r²SCAN+rVV10 gives Bi2 La1 Mg2 (P-3m1, #164) a volume of 30.5 Å³ per atom. r2SCAN gives NaHg3 (P63/mmc) a volume of 24.4 Å³ per atom.